Calculated properties

[r2SCAN shifted to the HSE06 gap] hexagonal Li2O2 in P-62m, hexagonal: refractive index at long wavelengths = 1.63, electronic permittivity = 2.65, refractive index at 589 nm = 1.64, birefringence at long wavelengths = 0.347, birefringence at 589 nm = 0.363, Abbe number = 64
[r²SCAN] tetragonal K4UO2(PO4)2 in P42/nmc, tetragonal: electrons per atom (filled shells, K 3p) = 6.0, band centre from the valence band top (filled shells, K 3p) = -11.52 eV, electrons per atom (filled shells, U 6d) = 1.7, band centre from the valence band top (filled shells, U 6d) = -3.49 eV, electrons per atom (filled shells, U 5f) = 2.5, band centre from the valence band top (filled shells, U 5f) = -1.84 eV
[r2SCAN+rVV10] monoclinic C2H13B11KNO in C2/m, monoclinic: elastic constant (C44) = 3.3 GPa, elastic constant (C55) = 8.5 GPa, elastic constant (C66) = 9.7 GPa, elastic constant (C15) = -1.0 GPa, elastic constant (C25) = -2.5 GPa, elastic constant (C35) = -6.7 GPa
[r²SCAN] orthorhombic La2Pd2Cu in Immm, orthorhombic: reflectance (450 nm) = 44 %, reflectance (550 nm) = 46 %, reflectance (633 nm) = 55 %, reflectance (650 nm) = 56 %
[r²SCAN] monoclinic CsLiBaP2O7 in P21/c, monoclinic: elastic constant (C44) = 25.2 GPa, elastic constant (C55) = 18.9 GPa, elastic constant (C66) = 12.3 GPa, elastic constant (C15) = -0.9 GPa, elastic constant (C25) = 3.2 GPa, elastic constant (C35) = 3.4 GPa
[r²SCAN] rhombohedral Sc4MgRu2Ga in R-3m, rhombohedral: mean interband ε2 from 800 to 2500 nm = 36
[r2SCAN+rVV10] rhombohedral KNa2AcI6 in R3, rhombohedral: volume = 43.0 Å³/atom
[r²SCAN] tetragonal CaHfNi2 in P4/mmm, tetragonal: states at Fermi level with spin-orbit coupling = 0.59 per eV per atom, cohesive energy with spin-orbit coupling = 4.58 eV/atom
[r2SCAN+rVV10] Rb5GaAs2 in R-3m: mean Bader basin volume (Rb) = 61.1 Å³, mean Bader basin volume (Ga) = 31.0 Å³, mean Bader basin volume (As) = 60.1 Å³
[r2SCAN shifted to the HSE06 gap] Hg2ZnS3 in Cmc21: refractive index at long wavelengths = 2.63, electronic permittivity = 6.91, refractive index at 589 nm = 2.76, birefringence at long wavelengths = 0.020, birefringence at 589 nm = 0.031, onset of direct absorption at 1 per μm = 1.30 eV
[r2SCAN+rVV10] trigonal SrCa2Sb2 in P-3m1, trigonal: mean Bader basin volume (Sr) = 22.2 Å³, mean Bader basin volume (Ca) = 16.8 Å³, mean Bader basin volume (Sb) = 62.0 Å³
[r²SCAN] cubic Ba2CaAsO6 in Fm-3m, cubic: nearest neighbours (As–O) = 1.84 Å, nearest neighbours (Ca–O) = 2.29 Å, nearest neighbours (Ba–O) = 2.92 Å